Computed values

According to HSE06, indium mononitride [F$\bar{4}$3m] has a calculated band gap of 0.35 eV. When it is measured, the band gap is 0.61 eV (zincblende, direct).
At the SevenNet-0 (machine-learned potential) level, ordered Sn$_{0.25}$Si$_{0.75}$O$_2$ [P$\bar{4}$m2] shows an energy of formation of -2.41 eV/atom.
At the PBE level, Sc4Mn4Si7 [Fmmm] shows an energy of formation of -0.65 eV/atom.
At the HSE06 level, a sheet of WSeTe shows a calculated smallest direct gap of 1.849 eV.